First-principles data

Crystal; Space group; System; Functional; Result; measured
LaGa2; P6/mmm; -; rev-vdW-DF2; lowest zone-center optical phonon frequency (negative if imaginary) -54.85 cm-1; -
ordered CuIn0.5Ga0.5O2; P-3m1; at 3 GPa; MACE-MPA-0 (machine-learned potential); lowest zone-center optical phonon frequency (negative if imaginary) 42.05 cm-1; -
HfGeSiO6; P2; -; SevenNet-l3i5 (machine-learned potential); lowest zone-center optical phonon frequency (negative if imaginary) -80.81 cm-1; -
Mg4Zn3O7; R-3m; -; SevenNet-l3i5 (machine-learned potential); lowest zone-center optical phonon frequency (negative if imaginary) 67.35 cm-1; -
wurtzite GaN; P63mc; +2.4% biaxial strain in the (10-10) plane; DFT (PBE); lowest zone-center optical phonon frequency (negative if imaginary) 135.6 cm-1; -
Li3SbTe3S; R3m; -; SevenNet-l3i5 (machine-learned potential); lowest zone-center optical phonon frequency (negative if imaginary) 44.69 cm-1; -
fluorite-type CoSi2; Fm-3m; -1% biaxial strain in the (111) plane; DFT (LDA); lowest zone-center optical phonon frequency (negative if imaginary) 349.1 cm-1; -
ordered In0.25Ga0.75Se; P3m1; -; PET-MAD-S 1.6+D3(BJ) (machine-learned potential); lowest zone-center optical phonon frequency (negative if imaginary) 18.82 cm-1; -
ordered Mg0.5Cd0.5Te; P3m1; -; vdW-DF-C09; lowest zone-center optical phonon frequency (negative if imaginary) 23.07 cm-1; -
Cs2LiBiCl6; P4/mmm; -; DFT (PBE); lowest zone-center optical phonon frequency (negative if imaginary) -42.88 cm-1; -
Ga2AlN2P; P3m1; -; PET-MAD-S 1.6 (machine-learned potential); lowest zone-center optical phonon frequency (negative if imaginary) 59.35 cm-1; -
ε-InSe; P-6m2; -; PBE+D3(BJ); lowest zone-center optical phonon frequency (negative if imaginary) 14.92 cm-1; -
ordered Si0.5Ge0.5; Pmma; -3% biaxial strain in the (100) plane, other dimensions held; Tersoff (force field); lowest zone-center optical phonon frequency (negative if imaginary) 179.2 cm-1; -
TiHf2TaO8; P2; -; MACE-MPA-0 (machine-learned potential); lowest zone-center optical phonon frequency (negative if imaginary) 73.67 cm-1; -
Co2PtAl; Pmmm; -; PET-OMat-S (machine-learned potential); lowest zone-center optical phonon frequency (negative if imaginary) 119.6 cm-1; -
La2Ba2CuO6; I4/mmm; -; MACE-MPA-0 (machine-learned potential); lowest zone-center optical phonon frequency (negative if imaginary) -60.62 cm-1; -
Li2NbOsS6; R-3; -; MACE-MPA-0 (machine-learned potential); lowest zone-center optical phonon frequency (negative if imaginary) -93.68 cm-1; -
ordered MgSe0.8Te0.2; Imm2; -; PET-OMAD-S (machine-learned potential); lowest zone-center optical phonon frequency (negative if imaginary) 40.98 cm-1; -
ordered Mg0.5Zn0.5Ga2O4; F-43m; -; DFT (PBE); "lowest zone-center optical phonon frequency (negative if imaginary) 127.1 cm-1; mean electronic dielectric constant ε_∞ 3.975; mean long-wavelength refractive index 1.994; birefringence n_∥ − n_⊥ relative to the optic axis 0.000"; Mg0.5Zn0.5Ga2O4 (alloy, spinel, Fd-3m): refractive index = 1.935 (single crystal, at 800 nm, ellipsometry)
ZrGeTe; P4/nmm; -; PBE+D3(BJ); lowest zone-center optical phonon frequency (negative if imaginary) 96.35 cm-1; -
HfTaC2; P4/mmm; -; DFT (r2SCAN); lowest zone-center optical phonon frequency (negative if imaginary) 157.8 cm-1; -
MoRu2Al; Fm-3m; at 6 GPa; DFT (PBEsol); lowest zone-center optical phonon frequency (negative if imaginary) 163.8 cm-1; -
tetragonal BaTiO3; -; +3% biaxial strain in the (100) plane, other dimensions held; DFT (LDA); lowest zone-center optical phonon frequency (negative if imaginary) -237.2 cm-1; -
Al4PAs2Sb; Amm2; -; DFT (PBE); lowest zone-center optical phonon frequency (negative if imaginary) 57.16 cm-1; -